First-principles data

According to ωB97M-V//r²SCAN+rVV10, the reaction [C6H5N]H* + ZnEt2 → [C6H5N]ZnEt* + C2H6 (ZnEt2 = diethylzinc) at a full inhibitor layer of aniline (bound by aniline + OH* → C6H6N* + H2O; 4.5 per nm²), less one molecule per cell, on amorphous Al2O3 with 7.2 OH/nm² (simulation cell cross-section 1.11 nm²) (remark: not checked against measurements; one patch of a glass that a learned potential made; the slab has a lower form) has a reaction energy from the separated reactants to the adsorbed products of -1.10 eV.

According to optB88-vdW//r²SCAN+rVV10, the reaction [C2H3O2]* + MoO2Cl2 → Cl* + [C2H3O2]MoO2Cl* at a full inhibitor layer of acetic acid (bound by AcOH → C2H3O2* + ½ H2; 5.2 per nm²) on bare cubic TaN(100), distorted (1.54 nm² cell) (remark: not checked against measurements; in the adsorbed product the ligand only bridges to the surface; its electronic state is in doubt; the ideal slab's distortion is peculiar to this cell) has a reaction energy from the separated reactants to the adsorbed products of -0.65 eV.

According to rev-vdW-DF2//r²SCAN+rVV10, the reaction MoOF4 → MoOF3* + F* at a full inhibitor layer of butanethiol (bound by BuSH → C4H9S* + ½ H2; 6.1 per nm²) on clean W(110) (simulation cell cross-section 1.48 nm²) (remark: not checked against measurements) has a reaction energy from the separated reactants to the adsorbed products of -1.81 eV.

According to rev-vdW-DF2//r²SCAN+rVV10, the reaction SiC5H14N* → SiC4H12N* + CH* + H* at a full inhibitor layer of (dimethylamino)trimethylsilane (bound by SiMe3(NMe2) → SiC5H14N* + ½ H2; 1.9 per nm²) on clean Ir(111) (simulation cell cross-section 1.59 nm²) (remark: r2SCAN+rVV10 missed its lab check on layers' densities and losses; other bonds change too; the products may lie far above their lowest places) has a heat of reaction at the DFT energy level (ΔE), to adsorbed products of -0.91 eV.

According to rev-vdW-DF2//r²SCAN+rVV10, the reaction HfCl4 → HfCl3* + Cl* at a full inhibitor layer of butanethiol (bound by BuSH + OH* → C4H9S* + H2O; 5.8 per nm²), less one molecule per cell, on hydroxylated h-La2O3(0001) with 10.0 OH nm⁻² (simulation cell cross-section 1.20 nm²) (remark: not checked against measurements; other bonds change too; the inhibitors move aside, over an unknown barrier; the slab has a lower form; the surface has many forms, and lower ones may exist) has a reaction energy from the separated reactants to the adsorbed products of -1.17 eV.

At the optB88-vdW//r²SCAN+rVV10 level, the reaction Ru(tmm)(CO)3 → C7H5O3Ru* + H* (by C-H scission; Ru(tmm)(CO)3 = tricarbonyl(trimethylenemethane)ruthenium) on clean Cu(100) (simulation cell cross-section 1.01 nm²) (remark: not checked against measurements) shows a reaction energy from the separated reactants to the adsorbed products of 0.01 eV.

At the HSE06-D3(BJ)//r²SCAN+rVV10 level, the reaction C7H5O2* + H* → PhCOOH at a full inhibitor layer of benzoic acid (bound by PhCOOH + OH* → C7H5O2* + H2O; 3.4 per nm²) on amorphous SiO2 with 4.1 OH/nm² (simulation cell cross-section 1.45 nm²) (remark: r2SCAN+rVV10 missed its lab check on layers' densities and losses; one patch of a glass that a learned potential made; the slab has a lower form) shows a heat of reaction at the DFT energy level (ΔE), to adsorbed products of 0.95 eV, a reaction energy to the separated products of 1.83 eV and an energy required to desorb the gaseous product of 0.88 eV.

According to RPBE//r²SCAN+rVV10, the reaction Ru(PhEt)(Et-chd) → Ru(PhEt)* + Et-chd (with further changes of bonds; Ru(PhEt)(Et-chd) = (1-ethyl-1,4-cyclohexadiene)(ethylbenzene)ruthenium) on TiN(111) covered by a complete O layer continuing the N sublattice, with H on one third of the O atoms (simulation cell cross-section 0.93 nm²) (remark: not checked against measurements; other bonds change too) has a net reaction energy with reactants and products at infinite separation of 1.06 eV.

At the rev-vdW-DF2//r²SCAN+rVV10 level, the reaction HfCp2Me2 → C12H15Hf* + H* (by C-H scission; HfCp2Me2 = bis(cyclopentadienyl)dimethylhafnium) at a full inhibitor layer of butanal (bound by butanal → C4H7O* + ½ H2; 3.8 per nm²), less one molecule per cell, on bare Ru(0001) (1.57 nm² cell) (remark: not checked against measurements) shows a reaction energy from the separated reactants to the adsorbed products of -0.88 eV.

At the optB88-vdW//r²SCAN+rVV10 level, the reaction C6H13S* → C6H13* + S* at a full inhibitor layer of hexanethiol (bound by HexSH → C6H13S* + ½ H2; 5.9 per nm²) on bare Mo(110) (1.54 nm² cell) (remark: r2SCAN+rVV10 missed its lab check on layers' densities and losses; the products may lie far above their lowest places) shows a heat of reaction at the DFT energy level (ΔE), to adsorbed products of 0.18 eV.

At the optB88-vdW//r²SCAN+rVV10 level, the reaction O-H* + Ru(tmm)(CO)3 → O-Ru(CO)3(tmm·H)* (Ru(tmm)(CO)3 = tricarbonyl(trimethylenemethane)ruthenium) on GaN(0001) surface terminated by OH on three quarters of the top Ga and by H2O on the remaining quarter (simulation cell cross-section 1.05 nm²) (remark: not checked against measurements; includes a surface proton's move; other bonds change too; the polar slab has an unscreened field; the slab has a lower form) shows a reaction energy to the adsorbed products relative to the separated reactants (annealed surface) of -0.09 eV.

According to rev-vdW-DF2//r²SCAN+rVV10, the reaction Mo(CO)6 → MoC6O6(NH2)* (in which the surface's Si-N bond parts, with what it took from the surface in brackets) on Si(100)-(2×1), with one NH2 and one H on each dimer, and every NH2 on the same side of the row (1.18 nm² cell) (remark: not checked against measurements) has a reaction energy to the adsorbed products relative to the separated reactants (annealed surface) of -0.15 eV.